Calculated properties

isolated O2 molecule on an unsupported 1H-MoS2 monolayer containing a one-ring hole (three Mo columns and three S columns removed) by rev-vdW-DF2 on r2SCAN+rVV10 geometries (remark: r2SCAN+rVV10 missed its lab check on the few such cases measured; the empty sheet may be in a higher spin state; one such state, which may not be the lowest) → energy relative to the free gas, dissociated and chemisorbed -6.71 eV
isolated H2O molecule on free-standing 1L h-BN with a 4-atom pore formed by removing one N and its three nearest neighbours, whose 6 rim atoms are each bonded to one H by rev-vdW-DF2 on r2SCAN+rVV10 geometries (remark: r2SCAN+rVV10 missed its lab check on the few such cases measured; partly strain, at r2SCAN+rVV10's lattice constant) → relative energy of the membrane-crossing TS (free gas + sheet = 0) 0.54 eV, permeation barrier from the physisorbed state 0.90 eV